First-principles data

| Compound | Space group | Theory | Remark | Maximum zone-center phonon frequency (no LO-TO splitting) [cm^-1] |
|---|---|---|---|---|
| ordered Cs0.5Rb0.5BiS2 | C2, no. 5 | PET-MAD-S 1.6 (machine-learned potential) | without LO-TO splitting | 304 |